DFT results

Task: estimate the r2SCAN-D4/SMD//B3LYP-D4 with no outer waters result for the aqueous conversion of [CdF(OH)(H2O)3] (distorted trigonal bipyramidal, singlet) to [CdF(OH)(H2O)] (T-shaped, singlet) (balanced by liquid water) (remark: not checked against measurements; a structure keeps a stray imaginary mode).
Answer: standard Gibbs energy change at 25 °C 16.3 kJ/mol

Q: What does RPBE//rev-vdW-DF2 give for the reaction Ru(acac)(CO)2* → Ru(acac)(CO)* + CO* on Ru(10-15) (acac: acetylacetonate) (remark: this method puts whole depositions too far uphill)?
A: The reaction energy (each species adsorbed separately) is -0.28 eV.

Task: estimate the r2SCAN with HSE06 band edges result for C_Si in ordered Ge0.25Si0.75 (space group P-4m2) (ordered alloy, Wyckoff position 1c coordinated by 4 Si atoms at 2.36 Å on average) (remark: this method missed its lab check).
Answer: only stable charge 0.00 e

Task: estimate the r²SCAN result for Si_i in wurtzite AlN (charge state +4).
Answer: distance from Si to N (the nearest N) 1.68 Å, distance from Si to N (the 2nd to 3rd nearest N) 1.79 Å, distance from Si to N (the 4th nearest N) 1.87 Å and distance from Si to Al (the nearest Al) 2.34 Å

Task: estimate the r2SCAN+rVV10 result for cadmium-doped HfO2 in the polar Pca2_1 phase, Cd on 3.12% of cation sites with compensating V_O on 1.56% of O sites (stress-free, one Hf31CdO63 SQS, monodomain, 1 = long axis, 3 = polarization direction with fluorite as the nonpolar reference) (remark: not checked against measurements).
Answer: piezoelectric constant e33 -1.26 C/m², piezoelectric constant e31 -1.38 C/m², piezoelectric constant e32 -1.42 C/m², piezoelectric constant e15 -0.18 C/m² and piezoelectric constant e24 0.59 C/m²

Q: What does r2SCAN + T-matrix and Boltzmann transport give for As_Mg in B1 MgO (1×10²⁰ cm⁻³ of defects in the +3 charge state, neglecting phonon-carrier scattering) (remark: this method missed its lab check on dopants that give free carriers; the defect's scattering is probably a little low)?
A: The mean phonon-defect scattering rate (2 THz) is 1.1 ns⁻¹, the mean phonon-defect scattering rate (3 THz) is 5.9 ns⁻¹, the mean phonon-defect scattering rate (4 THz) is 31 ns⁻¹, the mean phonon-defect scattering rate (6 THz) is 200 ns⁻¹, the mean phonon-defect scattering rate (8 THz) is 140 ns⁻¹ and the mean phonon-defect scattering rate (12 THz) is 190 ns⁻¹.

Q: What does r2SCAN+rVV10 on rescaled rev-vdW-DF2 geometries give for substitutional I at the Si site 1.9 Å below the Co/Si-terminated CoSi2(110) surface (remark: the same calculation in rev-vdW-DF2 missed its lab check on pure metals)?
A: The substitution energy (I taken from gaseous HI minus ½ H2, Si returned to solid Si) is 3.61 eV and the segregation energy (from the like site 3.8 Å deep, negative if this site is favored) is -0.22 eV.

Task: estimate the r2SCAN+rVV10 result for a free-standing (110) film of 8 cation layers cut from monoclinic (P21/c) ZrO2 (with 5 H2O taken up on each face per 39 Å² cell) (remark: not checked against measurements).
Answer: mean bond length of OH bound to 3 cations (at the surface) 2.28 Å, mean Bader charge of OH bound to 3 cations (at the surface) -0.71 e, mean Bader charge of H2O bound to no cations (at the surface) 0.00 e, mean bond length of H2O bound to 1 cation (at the surface) 2.23 Å and mean Bader charge of H2O bound to 1 cation (at the surface) -0.02 e

Task: estimate the r2SCAN ΔSCF on HSE06 geometries result for an O atom (bonded to 3 Zr at 2.12 to 2.35 Å and 1 Hf at 2.19 Å; 4.0 Å into the amorphous Hf0.5Zr0.5O2 from the SiO2/Hf0.5Zr0.5O2 interface nearest the channel's upper face) in a stack of Hf0.5Zr0.5O2/SiO2 (IL)/Si(001) (remark: atoms' shifts narrowly missed their lab check; one small model of the interface; a final state kept from drawing electrons into an empty level; includes this model's interface dipole).
Answer: core-level O 1s binding-energy shift (relative to the mean line inside the amorphous SiO2 on the channel's upper face) -1.60 eV

Q: What does LAK + Landauer transport give for interstitial H at the (113) twin boundary of C54-TiSi2 (areal solute density 2.79 atoms/nm², lattice parameters ordered a < b < c) (remark: the same calculation in r2SCAN missed its lab check on pure metals' clean boundaries; may not be converged)?
A: The specific resistance added to the clean boundary's is 0.21 fΩ m², the specific resistance is 1.87 fΩ m², the mean electron reflection probability is 53.0 % and the Landauer conductance per area is 0.2837 ×10¹⁵ S/m².

Q: What does RPBE + transition-state theory with r2SCAN vibrations give for VSi2 (space group P6_222) (Si excess of 0.2 at.%) (remark: the same calculation in r2SCAN missed its lab check on diffusion in compounds; leaves out a mechanism that could be faster; a lower path may exist)?
A: The Arrhenius activation energy at 300 °C of the net-transport (not tracer) diffusivity of whole formula units (along c) is 4.24 eV, the log10 of the net-transport (not tracer) diffusivity of whole formula units in cm²/s at 100 °C (along c) is -60.2, the log10 of the net-transport (not tracer) diffusivity of whole formula units in cm²/s at 300 °C (along c) is -40.3 and the log10 of the net-transport (not tracer) diffusivity of whole formula units in cm²/s at 400 °C (along c) is -34.7.

Q: What does r2SCAN on r2SCAN+rVV10 geometries give for one Ne atom in phosphosilicate glass (PSG) with P:Si = 1:8 (Si32P4O74 model) (one amorphous cell, at its Si5P1O6 ring bottleneck, nearest atom 2.13 Å from the center in the gas-free matrix, minimum penetrant–matrix distance Ne–O 2.40 Å) (remark: not checked against measurements; the glass is a bond-switching model)?
A: The barrier to permeation (highest point of the easiest path through the glass, relative to the free gas) is 0.62 eV and the barrier to diffusion (highest point of the easiest path through the glass, relative to the lowest site) is 0.68 eV.

Task: estimate the r2SCAN ΔSCF on r2SCAN+rVV10 geometries result for a C atom (in C2H5O; bonded to 3 H and C) of reacted Si(OEt)4 (split into C6H15O3Si (on Mo and O) and C2H5O (on Mo)) on 0.5 ML O(3-fold hollow)/Mo(110)-(2×1) (coverage = 0.89/nm2) (remark: not checked against measurements; other products may be lower).
Answer: core-level C 1s binding-energy shift (relative to C bonded to 3 H and C in gaseous Si(OEt)4, after adding the adsorbate-free surface's work function) -0.41 eV, initial-state part of the C 1s shift (relative to C bonded to 3 H and C in gaseous Si(OEt)4, after adding the adsorbate-free surface's work function) 1.36 eV and final-state (screening) part of the C 1s shift (relative to C bonded to 3 H and C in gaseous Si(OEt)4, after adding the adsorbate-free surface's work function) -1.77 eV

Q: What does transition-state theory on r2SCAN+rVV10 give for one Ne atom in amorphous sp²-bonded BN (at one cell's bottleneck, in a ring of 8 B and 8 N atoms, centred 2.15 Å from the nearest atom of the undisturbed glass, closest contact Ne to N 2.33 Å) (remark: not checked against measurements; the glass is a bond-switching model; uncertain by an order of magnitude or more; a real film may be far more permeable)?
A: The log10 of the permeability in mol/(m s Pa) (that cell's, dilute gas, 25 °C) is -24.9, the log10 of the permeability in mol/(m s Pa) (that cell's, dilute gas, 200 °C) is -20.8 and the log10 of the permeability in mol/(m s Pa) (that cell's, dilute gas, 400 °C) is -18.7.

Task: estimate the r2SCAN-D4//ωB97X-D3(BJ) result for the gas-phase dissociation ZnEt(SH) → Zn(SH) + C2H5 (remark: not checked against measurements).
Answer: bond dissociation energy at 0 K 2.65 eV

Q: What does ωB97M-V//ωB97X-D3(BJ) give for the gas-phase ion-pair formation e⁻ + CoCl2(OH) → CoCl(OH)⁺ + Cl⁻ + e⁻ (remark: not checked against measurements)?
A: The thermochemical threshold energy at 0 K is 8.43 eV.